compound, symmetry, theory, result
K2SrSn4, "R3m, #160", DFT-PBE, density 4.03 g/cm³; energy above competing phases 66 meV/atom; cohesive energy 2.63 eV/atom
VRh3Ge2, "Pmn21, #31", DFT (r2SCAN), density 9.86 g/cm³; energy above competing phases 36 meV/atom; cohesive energy 5.30 eV/atom; states at Fermi level 0.54 per eV per atom